First-principles data

Q: What does r²SCAN give for Ca<sub>2</sub>Pd<sub>2</sub>In<sub>3</sub> (No. 12)?
A: The real part of the dielectric function at 633 nm is -6.3 and the imaginary dielectric function ε<sub>2</sub>(633 nm) is 14.

Q: What does r²SCAN give for Mg<sub>3</sub>NiRh<sub>2</sub>Sn<sub>3</sub> (No. 189)?
A: The R at λ = 450 nm is 44 %, the R at λ = 550 nm is 45 %, the R at λ = 633 nm is 61 % and the R at λ = 650 nm is 63 %.

Q: What does r²SCAN give for Cu2(HF)2(HF2)F2 (C2/c)?
A: The minimum hydrogen–fluorine bond distance d<sub>min</sub> is 1.05 Å and the minimum copper–fluorine bond distance d<sub>min</sub> is 1.99 Å.

Task: estimate the r²SCAN result for Ca<sub>4</sub>PbSn (No. 123).
Answer: ΔH<sub>f</sub> -0.73 eV per atom

Q: What does r2SCAN+rVV10 give for (NH<sub>4</sub>)<sub>2</sub>TiF<sub>6</sub> (No. 164)?
A: The energy separation ΔE to the next valence band is 0.00 eV.

Q: What does r²SCAN give for Ti5NiRh4 (P4/mmm)?
A: The plasma frequency ω<sub>p</sub> is 4.56 eV, the rms electron group velocity at E<sub>F</sub> is 3.29 ×10⁵ m/s, the interconnect figure of merit ρλ is 8.29 ×10⁻¹⁶ Ω m², the ħω_p,min is 2.96 eV, the maximum Drude plasma frequency is 5.17 eV and the resistivity scaling figure of merit ρλ for the best axis is 6.42 ×10⁻¹⁶ Ω m².

Q: What does r²SCAN give for ScNbAs<sub>2</sub> (No. 160)?
A: The Sc-3d N(E<sub>F</sub>) per eV per Sc atom is 0.073, the Nb-4d N(E<sub>F</sub>) per eV per Nb atom is 0.058, the As-4s N(E<sub>F</sub>) per eV per As atom is 0.00 and the As-4p N(E<sub>F</sub>) per eV per As atom is 0.005.

Task: estimate the r2SCAN+rVV10 result for BaZnInBi<sub>2</sub> (No. 12).
Answer: ρλ product along the least favorable axis 179 ×10⁻¹⁶ Ω m²

Task: estimate the r²SCAN result for Nd3SbO7 (Cmcm).
Answer: ΔH<sub>f</sub> -3.10 eV per atom

Task: estimate the r²SCAN result for La2Sc2As2O (I4/mmm).
Answer: average Bader volume of La 26.0 Å³, average Bader volume of Sc 11.1 Å³, average Bader volume of As 31.0 Å³ and average Bader volume of O 12.3 Å³

Task: estimate the r²SCAN result for Pd<sub>7</sub>Ge<sub>2</sub>Te (No. 139).
Answer: Pd-4d N(E<sub>F</sub>) per eV per Pd atom 0.21, Ge-4s N(E<sub>F</sub>) per eV per Ge atom 0.069, Ge-4p N(E<sub>F</sub>) per eV per Ge atom 0.28, Te-5s N(E<sub>F</sub>) per eV per Te atom 0.10 and Te-5p N(E<sub>F</sub>) per eV per Te atom 0.54

Task: estimate the r²SCAN result for Ba<sub>2</sub>Ag<sub>3</sub>AlGe<sub>4</sub> (No. 115).
Answer: R at λ = 450 nm 49 %, R at λ = 550 nm 43 %, R at λ = 633 nm 42 % and R at λ = 650 nm 42 %